{"formula": "WPt4Cu3", "sg": "I4/mmm", "case": "(100) surface, 9.7 Å film", "xc": "r²SCAN+SOC", "electronic density of states near the Fermi level (within about 0.2 eV) [states/eV per atom]": 0.593}
{"formula": "Ti₄VIr₃", "sg": "I4/mmm", "xc": "hybrid DFT (HSE06)", "remark": "doubtful: it includes the strain energy of another functional's geometry", "E_f [eV atom⁻¹]": -0.93}
{"formula": "RhPtGe", "sg": "F-43m", "case": "neutral Pt-on-Rh antisite, 24-atom cell, from the pure elements", "xc": "r²SCAN-L", "remark": "doubtful: it includes the strain energy of another functional's geometry", "E_f [eV]": 0.14}
{"formula": "CoPd₄Al₅ (101)", "sg": "P4/mmm", "case": "5.8 Å film", "xc": "DFT (r2SCAN)", "computed bandgap [eV]": 0.00}
{"formula": "Ti2WAl", "sg": "Fm-3m", "case": "(110) surface, 8.9 Å film", "xc": "HSE12", "electronic density of states near the Fermi level (within about 0.2 eV) [states/eV per atom]": 0.518}
{"formula": "Ir₂NiCu₂Al₅ (010)", "sg": "Amm2", "case": "4.2 Å film", "xc": "DFT (r2SCAN)", "electronic density of states near the Fermi level (within about 0.2 eV) [states/eV per atom]": 0.465}
{"formula": "TaPtZn2", "sg": "P4mm", "xc": "DFT (r2SCAN)", "a [Å]": 2.857, "c lattice constant [Å]": 7.327, "volumetric mass density [g cm⁻³]": 14.07, "nearest-neighbor distance averaged over all atoms [Å]": 2.683, "shortest nearest-neighbor distance [Å]": 2.638}
{"formula": "Hf₂PdCu (110)", "sg": "P4/mmm", "case": "6.9 Å film", "xc": "HISS", "electronic density of states near the Fermi level (within about 0.2 eV) [states/eV per atom]": 0.773}
{"formula": "ZnGeSn₂O₆", "sg": "R3", "case": "Ge-site Bi, 1 in 4", "xc": "DFT-PBEsol", "computed largest eigenvalue gap in the neighborhood of the Fermi level [eV]": 0.923, "computed ε(lowest unoccupied) − ε(highest occupied) [eV]": 0.000}
{"formula": "Sc5Ru4Ga", "sg": "P4/mmm", "xc": "MACE-MPA-0 (machine-learned potential)", "volume per atom [Å^3/atom]": 17.1}
{"formula": "AgCu2Al2", "sg": "P4/mbm", "case": "(101) surface, 10.3 Å film", "xc": "DFT (LDA)", "remark": "doubtful: it includes the strain energy of another functional's geometry", "E_surf [J m-2]": 1.43}
{"formula": "ordered InSe₀.₇₅S₀.₂₅", "sg": "Pmm2", "case": "In-site Ge (site 4 of 4), 1 in 16", "xc": "r²SCAN+D3(BJ)-ATM", "remark": "doubtful: the moment doesn't fit the electron count, so bands are partly filled on this k-mesh", "total spin moment per cell [μ_B]": 0.558, "max. atomic spin moment ms [μ_B]": 0.086}
{"formula": "Sc4ZrPd5", "sg": "P4/mmm", "case": "(110) surface, 4.6 Å film", "xc": "DFT (r2SCAN)", "electronic density of states near the Fermi level (within about 0.2 eV) [states/eV per atom]": 0.840}
{"formula": "In₄N₃P", "sg": "Pm", "case": "neutral interstitial P, 32-atom cell, from the pure elements", "xc": "DFT (r2SCAN)", "E_f [eV]": 2.20}
{"formula": "FeCoPt₂ (010)", "sg": "Cm", "case": "8.0 Å film", "xc": "vdW-DF-cx", "remark": "doubtful: it includes the strain energy of another functional's geometry", "E_surf [J m-2]": 2.74}
{"formula": "ScNbRuRh (110)", "sg": "F4̄3m", "case": "8.9 Å film", "xc": "DFT (r2SCAN)", "WF [eV]": 4.20}
{"formula": "EuTiO₃Cl (110)", "sg": "C2/m", "case": "10.7 Å film", "xc": "DFT-PBEsol", "nearest-neighbor distance averaged over all atoms [Å]": 2.056, "z_max − z_min of the slab's atomic positions [Å]": 10.20, "shortest nearest-neighbor distance [Å]": 1.739}
{"formula": "CaLaCuSSe₂", "sg": "Cmcm", "case": "Ca-site Sc, 1 in 6", "xc": "PET-MAD-S 1.6 (machine-learned potential)", "energy of substitution [eV]": 1.28}
{"formula": "ordered Cd₀.₆Zn₀.₃Hg₀.₁Se₀.₂Te₀.₈", "sg": "Pm", "xc": "GW (G0W0 from PBEsol)", "computed bandgap [eV]": 0.97}
{"formula": "ordered CdS₀.₄Se₀.₆ (100)", "sg": "I4̄m2", "case": "6.3 Å film", "xc": "r²SCAN+D3(BJ)", "electron affinity (EA) [eV]": 3.97}
{"formula": "MgCd₂Te₃", "sg": "Cm", "case": "neutral Te-site vacancy (site 5 of 6), 36-atom cell, from the pure elements", "xc": "TM", "remark": "doubtful: it includes the strain energy of another functional's geometry", "E_f [eV]": 2.91}
{"formula": "CaZr₃N₄", "sg": "P6₃/mmc", "case": "neutral Ca-site vacancy, 48-atom cell", "xc": "r²SCAN+SOC", "electronic density of states near the Fermi level (within about 0.4 eV) [states/eV per atom]": 0.213}
{"formula": "La2CoAlO6", "sg": "R-3", "case": "(11-20) surface, 5.4 Å film", "xc": "r²SCAN+rVV10", "E_vac − E_VBM [eV]": 5.49}
{"formula": "Tl₂HfSe₃", "sg": "P2₁/m", "case": "two-dimensional crystal, 2 layers", "xc": "hybrid DFT (HSE06)", "computed minimum direct band gap [eV]": 1.240, "harmonic average of the effective mass of holes over crystal directions [m0]": 0.400}
{"formula": "ordered Hf₀.₅Zr₀.₅MoSi", "sg": "Pmn2₁", "xc": "DFT (LDA)", "remark": "doubtful: it includes the strain energy of another functional's geometry", "E_f [eV atom⁻¹]": -0.75}
{"formula": "Mg4Ga2BiSbN8", "sg": "Pm", "xc": "optB88-vdW", "remark": "doubtful: it includes the strain energy of another functional's geometry", "mixing energy relative to Mg₂GaSbN₄ and Mg₂GaBiN₄ in the Pmc21 structure [meV/atom]": 1.801}
{"formula": "V12AlSn3", "sg": "Fm-3", "xc": "hybrid DFT (HSE06)", "E_f [eV atom⁻¹]": -0.16}
{"formula": "β-TaNO", "sg": "P2₁/c", "xc": "GW (G0W0 from r²SCAN)", "computed largest eigenvalue gap in the neighborhood of the Fermi level [eV]": 2.821, "computed ε(lowest unoccupied) − ε(highest occupied) [eV]": 2.821, "experimental value": "band gap 2.5 eV (approximate value)"}
{"formula": "K₂VFCl₄", "sg": "P4/mmm", "xc": "DFT-PBEsol", "electronic density of states near the Fermi level (within about 0.4 eV) [states/eV per atom]": 0.416, "spin polarisation of the electronic states near the Fermi level [%]": 100, "max. atomic spin moment ms [μ_B]": 1.560}
{"formula": "La4PtPd3", "sg": "Pmm2", "xc": "SOGGA11", "electronic density of states near the Fermi level (within about 0.4 eV) [states/eV per atom]": 0.773}
{"formula": "Pd₃Ag₅", "sg": "Cmmm", "case": "Ag-site Au (site 2 of 3), 1 in 20", "xc": "MS-PBEl", "remark": "doubtful: it includes the strain energy of another functional's geometry", "energy of substitution [eV]": -0.20}
{"formula": "UAl3", "sg": "Pm-3m", "case": "(111) surface, 9.7 Å film", "xc": "DFT-PBEsol", "remark": "not the ground state; doubtful", "total magnetic moment per atom [μB per atom]": 0.13}